Computed values

At the PBEsol level, a slab model of the (10-10) surface of TiMoN2 (thickness ≈ 7 Å, As substituted for the outermost N) shows an average distance from each atom to its closest neighbor of 2.169 Å, a vertical distance between the top and bottom atoms of 8.229 Å and a nearest-neighbour separation between a substitutional atom and the host film of 2.634 Å.
According to PBEsol, the (11-20) facet of TiNb4AlC2 in P-6m2, #187 (thickness t = 4.6 Å) has an average distance from each atom to its closest neighbor of 2.247 Å, a slab thickness between the outermost nuclei of 3.057 Å and a minimum distance between any two atoms of 2.059 Å.
At the rev-vdW-DF2 level, an ultrathin sheet of CoSBr in Pmmn, #59 (4-layer-thick film) shows an average distance from each atom to its closest neighbor of 2.287 Å, a vertical distance between the top and bottom atoms of 29.39 Å and an average layer spacing d_avg of 7.991 Å.
According to PBE+D3(BJ), an ultrathin sheet of BiSbSTe2 in C2/m, #12 (2-layer-thick film) has an average distance from each atom to its closest neighbor of 2.950 Å, a vertical distance between the top and bottom atoms of 16.76 Å and an average layer spacing d_avg of 9.767 Å.
At the LDA level, BaCaPt3O8 in R3m (remark: doubtful) shows an average distance from each atom to its closest neighbor of 2.069 Å and a cell parameter a of 6.324 Å.
At the PBEsol level, an ultrathin sheet of HfSn3Se8 shows an average distance from each atom to its closest neighbor of 2.685 Å, a vertical distance between the top and bottom atoms of 3.191 Å, a cell parameter a of 7.575 Å, an avg. distance from Sn to its 6 NNs of 2.714 Å and an avg. distance from Hf to its 6 NNs of 2.677 Å.
According to PBEsol, the (010) facet of MgSi in P-1, #2 (thickness t = 17.3 Å) has an average distance from each atom to its closest neighbor of 2.564 Å, a slab thickness between the outermost nuclei of 16.49 Å and a minimum distance between any two atoms of 2.384 Å.
At the PBE level, the (110) facet of Heusler LiAg2In in Fm-3m, #225 (thickness t = 4.7 Å) shows an average distance from each atom to its closest neighbor of 2.831 Å, a slab thickness between the outermost nuclei of 2.831 Å and a minimum distance between any two atoms of 2.820 Å.
At the PBEsol level, the (001) facet of rock-salt ZrN in Fm-3m, #225 (thickness t = 11.4 Å) shows an average distance from each atom to its closest neighbor of 2.229 Å, a slab thickness between the outermost nuclei of 9.212 Å and a minimum distance between any two atoms of 2.159 Å.
According to PBE, the (11-20) facet of Ni2Cu5 in R-3m, #166 (thickness t = 3.8 Å) has an average distance from each atom to its closest neighbor of 2.428 Å, a slab thickness between the outermost nuclei of 2.454 Å and a minimum distance between any two atoms of 2.266 Å.
According to PBE, the (11-20) facet of CdSnTe3 in R3m, #160 (thickness t = 6.6 Å) has an average distance from each atom to its closest neighbor of 2.809 Å, a slab thickness between the outermost nuclei of 4.854 Å and a minimum distance between any two atoms of 2.667 Å.
According to PBEsol, the (010) facet of Ta2O5 in Pmmn, #59 (thickness t = 13.0 Å) has an average distance from each atom to its closest neighbor of 1.923 Å, a slab thickness between the outermost nuclei of 10.98 Å and a minimum distance between any two atoms of 1.880 Å.
According to PBE, the (10-10) facet of PtSb2 in P-3m1, #164 (thickness t = 10.4 Å) has an average distance from each atom to its closest neighbor of 2.652 Å, a slab thickness between the outermost nuclei of 8.752 Å and a minimum distance between any two atoms of 2.636 Å.
According to PBE+D3(BJ), an ultrathin sheet of HfSSe in P3m1, #156 (4-layer-thick film) has an average distance from each atom to its closest neighbor of 2.580 Å, a vertical distance between the top and bottom atoms of 20.84 Å and an average layer spacing d_avg of 5.933 Å.
At the PBE level, the (110) facet of HfZrC2 in P4/mmm, #123 (thickness t = 9.4 Å) shows an average distance from each atom to its closest neighbor of 2.290 Å, a slab thickness between the outermost nuclei of 7.029 Å and a minimum distance between any two atoms of 2.229 Å.
At the PBEsol level, the (11-20) facet of TaNb3N4 in P-6m2, #187 (thickness t = 5.9 Å) shows an average distance from each atom to its closest neighbor of 2.060 Å, a slab thickness between the outermost nuclei of 4.376 Å and a minimum distance between any two atoms of 1.992 Å.
According to PBE+D3(BJ), an ultrathin sheet of Sb2S3 in R-3m, #166 (2-layer-thick film) has an average distance from each atom to its closest neighbor of 2.704 Å, a vertical distance between the top and bottom atoms of 15.58 Å and an average layer spacing d_avg of 9.088 Å.
According to PBE, the (001) surface of ZrTa2C3 in Immm (14.5 Å film) has an average distance from each atom to its closest neighbor of 2.226 Å, a slab thickness between the outermost nuclei of 12.98 Å and a minimum distance between any two atoms of 2.120 Å.
At the PBE level, the (010) facet of Ni3P2Cl2 in C2/m, #12 (thickness t = 6.3 Å) shows an average distance from each atom to its closest neighbor of 2.193 Å, a slab thickness between the outermost nuclei of 6.620 Å and a minimum distance between any two atoms of 2.150 Å.
According to PBEsol, the (100) facet of Ti2GaSeS2 in C2, #5 (thickness t = 14.1 Å) has an average distance from each atom to its closest neighbor of 2.443 Å, a slab thickness between the outermost nuclei of 13.50 Å and a minimum distance between any two atoms of 2.309 Å.
At the PBEsol level, the (11-20) facet of PbSnSTe in R3m, #160 (thickness t = 4.3 Å) shows an average distance from each atom to its closest neighbor of 2.715 Å, a slab thickness between the outermost nuclei of 2.171 Å and a minimum distance between any two atoms of 2.603 Å.
At the PBEsol level, the (100) surface of NdNi2Si2 in I4/mmm (4.0 Å film) shows an average distance from each atom to its closest neighbor of 2.346 Å, a slab thickness between the outermost nuclei of 2.303 Å and a minimum distance between any two atoms of 2.252 Å.
According to PBE, the (11-20) facet of In2NAs in P3m1, #156 (thickness t = 5.9 Å) has an average distance from each atom to its closest neighbor of 2.269 Å, a slab thickness between the outermost nuclei of 4.915 Å and a minimum distance between any two atoms of 2.099 Å.
According to PBE, the (100) facet of LiSiNO in Pca2_1, #29 (thickness t = 13.1 Å) has an average distance from each atom to its closest neighbor of 1.709 Å, a slab thickness between the outermost nuclei of 11.52 Å and a minimum distance between any two atoms of 1.586 Å.